DFT-PBEsol predicts that calcite-type AlBO3 (+3% (0001) biaxial strain) has a lowest optical phonon at the zone centre (negative if imaginary) of 306.6 cm⁻¹, a mean electronic relative permittivity of 3.303, a long-wavelength refractive index (mean over directions) of 1.817 and a birefringence (extraordinary less ordinary index) of -0.108.
SevenNet-0 (machine-learned potential) gives BaPbZrNbO6 in P4mm a lowest optical phonon at the zone centre (negative if imaginary) of -38.86 cm⁻¹.
DFT-PBEsol gives Hf2As2S in P-3m1, trigonal a lowest optical phonon at the zone centre (negative if imaginary) of 34.16 cm⁻¹.
vdW-DF predicts that cotunnite-type CaF2 has a lowest optical phonon at the zone centre (negative if imaginary) of 86.43 cm⁻¹.
DFT-r2SCAN predicts that cubic perovskite YAlO3 in Pm-3m, cubic has a lowest optical phonon at the zone centre (negative if imaginary) of -65.22 cm⁻¹.
PBE+D3(BJ) predicts that monoclinic InSe in C2/m (at 1 GPa) has a lowest optical phonon at the zone centre (negative if imaginary) of 43.34 cm⁻¹.
MACE-MPA-0 (machine-learned potential) predicts that In2GaAlSe6 in Cm, monoclinic has a lowest optical phonon at the zone centre (negative if imaginary) of 38.23 cm⁻¹.
PET-OMat-S (machine-learned potential) gives Sc3Ga2AlN6 in Cm a lowest optical phonon at the zone centre (negative if imaginary) of 114.1 cm⁻¹.
DFT-PBEsol gives LuYAl2O6 in I-42m, tetragonal a lowest optical phonon at the zone centre (negative if imaginary) of -193.4 cm⁻¹ and a mean electronic relative permittivity of 4.288.
r2SCAN+D4 gives Cd2SSe in P4/mmm, tetragonal (-0.8% uniaxial deformation along [001]) a lowest optical phonon at the zone centre (negative if imaginary) of 41.33 cm⁻¹.
DFT-PBEsol gives a freestanding sheet of CuI a lowest optical phonon at the zone centre (negative if imaginary) of 31.79 cm⁻¹.
r2SCAN+D3(BJ) predicts that AsI3 in R-3 (at 2 GPa) has a lowest optical phonon at the zone centre (negative if imaginary) of 49.63 cm⁻¹.
PET-MAD-S 1.6 (machine-learned potential) predicts that C in Fd-3m, cubic (+2.4% (001) biaxial strain) has a lowest optical phonon at the zone centre (negative if imaginary) of 1211 cm⁻¹.
PET-OMat-S (machine-learned potential) predicts that Hf3SiO4 in Imm2, orthorhombic has a lowest optical phonon at the zone centre (negative if imaginary) of -198.2 cm⁻¹.
r2SCAN+rVV10 gives P2Se3 in R-3m, rhombohedral a lowest optical phonon at the zone centre (negative if imaginary) of -106.3 cm⁻¹.
MACE-MPA-0+D3(BJ) (machine-learned potential) gives InAlO3 in R-3 a lowest optical phonon at the zone centre (negative if imaginary) of 140.0 cm⁻¹.